Simulation summary

* amorphous InGaZnO4 of low density (4.75 g/cm³), O atom (neighbours Ga at 1.88 Å (which has 4 O), Ga at 1.91 Å (4 O), In at 2.29 Å (5 O); 2.28 Å from the defect) at an O vacancy (charge +2; the missing O was bonded to 2 In and 1 Ga; nearest metals In at 1.9 Å, In at 2.5 Å, Ga at 2.7 Å, Ga at 3.4 Å and In at 3.8 Å), 1 eV broadening, energy scale calibrated to ZnO's measured peak: r2SCAN with a full core hole (remark: not checked against measurements; a learned potential made the glass) σ_peak (O K-edge absorption, 1st of 3 peaks) 0.95 Mb, X-ray absorption cross-section σ at the 2nd of 3 O K-edge peaks 1.04 Mb, oxygen K-edge X-ray absorption cross section at peak 3 of 3 0.74 Mb
* non-crystalline In-Ga oxide of metal composition In:Ga = 1:5, O atom (neighbours Ga at 1.82 Å (which has 4 O), Ga at 1.87 Å (5 O), Ga at 2.01 Å (5 O)), defect-free, melt-quenched sample 2, broadened by 1 eV, energy scale aligned to the experimental peak of ZnO: r2SCAN with a full core hole (remark: not checked against measurements; a learned potential made the glass) σ_peak (O K-edge absorption, 1st of 3 peaks) 1.00 Mb, X-ray absorption cross-section σ at the 2nd of 3 O K-edge peaks 0.95 Mb, oxygen K-edge X-ray absorption cross section at peak 3 of 3 0.38 Mb
* amorphous InGaZnO_x (In/Ga/Zn molar ratio 1/4/1), O atom (neighbours Ga at 1.89 Å (which has 4 O), Ga at 1.93 Å (4 O), Ga at 1.93 Å (4 O)), defect-free, melt-quenched sample 1, broadened by 1 eV, energy scale aligned to the experimental peak of ZnO: r2SCAN with a full core hole (remark: not checked against measurements; a learned potential made the glass) height of the only peak in the O K-edge absorption cross-section 1.36 Mb
* non-crystalline In-Ga oxide of metal composition In:Ga = 1:2, O atom (of a hydroxyl; neighbours Ga at 1.97 Å (which has 5 O), Ga at 1.99 Å (6 O); H at 0.970 Å; 0.97 Å from the defect) at interstitial H (charge +1; as a hydroxyl; nearest metals Ga at 2.5 Å, Ga at 2.5 Å, Ga at 2.7 Å, Ga at 3.3 Å and Ga at 3.5 Å), broadening of 1 eV, energy axis shifted so the ZnO peak matches experiment: r2SCAN with half a core hole (remark: not checked against measurements; a learned potential made the glass) σ_peak (O K-edge absorption, 1st of 3 peaks) 1.44 Mb, X-ray absorption cross-section σ at the 2nd of 3 O K-edge peaks 1.13 Mb, oxygen K-edge X-ray absorption cross section at peak 3 of 3 0.51 Mb